Simulation summary

Formula & Space group & System & Functional & Result & experimental value \\
\hline
tetragonal BaAuZn2Si & #107 & - & r2SCAN meta-GGA & formation energy -0.5 eV/atom & - \\
orthorhombic AgSbSe(010) surface & #62 & 6.4 Å thick film & HISS+SOC & theoretical smallest direct gap 1.554 eV & - \\
CdO & P63/mmc & (0001) surface, 9.5 Å film & MACE-MPA-0 (machine-learned potential) & surface energy 0.4 J/m2 & CdO (Fm-3m): mean surface energy 0.5 J/m² (rough surface enthalpy from heat of dissolution of powder, heat of solution calorimetry) \\
orthorhombic CaFeGaO4 & #63 & neutral missing oxygen atom (v_O) (4-fold site), supercell size: 28 atoms, reference: pure elements & r2SCAN meta-GGA & formation energy 5.0 eV & - \\